When SrLa₂ZrO₆ (strontium lanthanum zirconium oxide) (R3, no. 146) is calculated with r²SCAN, the a-axis lattice constant is 6.034 Å and the unit-cell parameter c is 15.25 Å.

We ran r²SCAN on Hg₂Cd₂SSe₃ (P3m1, no. 156) and found that its a-axis lattice constant is 4.313 Å, its unit-cell parameter c is 14.06 Å, its density ρ is 6.559 g/cm³, its average nearest-neighbor distance ⟨dNN⟩ is 2.622 Å and its minimum interatomic distance is 2.554 Å.

When gamma-yttrium pyrosilicate is calculated with HSE06, the a-axis lattice constant is 4.709 Å, the b is 10.83 Å and the unit-cell parameter c is 5.592 Å.

When La2TaN3O (Immm) is calculated with HSE06, the a-axis lattice constant is 3.974 Å, the b is 4.051 Å, the unit-cell parameter c is 12.80 Å, the density ρ is 8.326 g/cm³, the average nearest-neighbor distance ⟨dNN⟩ is 2.140 Å and the minimum interatomic distance is 1.987 Å.

When W substituting for Ta in SbTaO4 (Pnna) (1 in 8) is calculated with r²SCAN, the a-axis lattice constant is 5.548 Å, the b is 11.89 Å, the unit-cell parameter c is 4.971 Å, the average distance from the dopant site to its 6 nearest neighbors is 1.969 Å and the ΔV_atom/V_atom is -0.117 %.

When Nb5Ru3 (P4/mmm) is calculated with r²SCAN, the a-axis lattice constant is 3.182 Å, the unit-cell parameter c is 12.92 Å, the density ρ is 9.746 g/cm³, the average nearest-neighbor distance ⟨dNN⟩ is 2.744 Å and the minimum interatomic distance is 2.734 Å.

When the point defect Cu_{Ni} (site 3 of 4) in Fe-Co-Pt-Ni compound Fe₂CoPt₇Ni₄ (P4mm, no. 99) (x_Cu = 12.5%) is calculated with GGA-PBEsol, the a-axis lattice constant is 2.681 Å, the unit-cell parameter c is 25.43 Å, the average distance from the dopant site to its 12 nearest neighbors is 2.642 Å and the ΔV_atom/V_atom is 0.305 %.

When the point defect Ga_{Cd} (site 1 of 2) in Cd₃ZnO₄ (cadmium zinc oxide) (Pmn2₁, no. 31) (sublattice concentration 1/12) is calculated with r²SCAN, the a-axis lattice constant is 6.940 Å, the b is 6.099 Å, the unit-cell parameter c is 5.574 Å, the average distance from the dopant site to its 4 nearest neighbors is 1.880 Å and the ΔV_atom/V_atom is -1.829 %.